First-principles data

r2SCAN gives NiIrP(2 1 0) (space group Pnma) (spin-paired calculation) a surface energy of 1.50 J/m2.

r2SCAN predicts that Sc<sub>3</sub>Mg<sub>2</sub>Tc (space group P-3m1) has a density of 3.83 g/cm³, an energy above competing phases of 88 meV/atom, a cohesive energy of 3.70 eV/atom and a states at Fermi level of 0.72 per eV per atom.

HSE06 predicts that CaMn<sub>4</sub>O<sub>8</sub> (space group P2<sub>1</sub>/c) has a volume of 10.9 Å³/atom.

r2SCAN predicts that SrPd<sub>4</sub>Sb<sub>2</sub>(2 1 0) (space group P4<sub>2</sub>/mnm) has a surface energy of 0.90 J/m2.

r2SCAN predicts that Ti<sub>2</sub>Cr<sub>2</sub>C<sub>3</sub> (space group R-3m) has a bulk modulus of 162 GPa.

r2SCAN's bands fitted to HSE06's (with spin-orbit coupling) gives AgCdGaTe<sub>3</sub> (space group Cc) (temperature: 600, bands: hse06, carriers: electrons, doping: 19) a band gap of the bands used, in HSE06 with spin-orbit coupling of 0.92 eV.

r2SCAN, harmonic predicts that potassium iodate (space group R3c) has a lowest optical phonon at Γ (negative if imaginary) by r2SCAN of 31 cm⁻¹, a highest phonon at Γ without the LO shift by r2SCAN of 795 cm⁻¹, a lowest phonon among the waves that double the cell (negative if imaginary) by r2SCAN of 20 cm⁻¹, a most imaginary phonon (negative, or 0 if there is none) by r2SCAN of 0 cm⁻¹, a top of the phonon spectrum by r2SCAN of 812 cm⁻¹ and a mean phonon frequency by r2SCAN of 282 cm⁻¹.

r2SCAN predicts that Hf<sub>4</sub>BN<sub>3</sub> (space group R-3m) has a shear modulus of 163 GPa and a Young's modulus of 401 GPa.

r2SCAN+U gives monoclinic Mo<sub>9</sub>O<sub>26</sub> (space group P2/c) a shear modulus of 50 GPa and a Young's modulus of 128 GPa.

r2SCAN, from the Fermi surface predicts that CaPtCd<sub>2</sub> (space group Pnma) has a mean plasma frequency of 3.88 eV.

r2SCAN+rVV10, an upper bound predicts that Ba<sub>5</sub>Ga<sub>6</sub>O<sub>14</sub> (space group Cmc2<sub>1</sub>) has a depth of the polar well of -7.0 meV per atom and a barrier to reversing the polarisation of 119.6 meV per atom.

r2SCAN+rVV10 gives BaMg2Se3 (space group Cmcm) a computed least direct gap of 2.61 eV.